| Compound | Space group | Functional | Compression modulus [GPa] |
|---|---|---|---|
| Zr5Ge3N | P63/mcm | HSE06 | 157 |